centrosymmetric orthorhombic (Pbcn) HfO2 with Sc dopants on 6.25% of the metal sites and dopant-compensating vacancies on 1.56% of the O sites, epitaxial constraint: polar phase (001), biaxial strain -1%, orientation of lowest energy for this phase, 1 SQS, Hf30Sc2O63 by r2SCAN+rVV10 -> average Bader charge of Sc 2.12 e, average Bader charge of Hf 2.73 e, average Bader charge of O -1.37 e